Simulation summary

Compound, Symmetry, Case, Functional, Average distance from each atom to its closest neighbor [angstrom], Mean La-site bond distance (CN = 16) [angstrom]
LaFeCo, Imma, on the lattice of ScFeCo, DFT-r2SCAN, 2.575, 2.931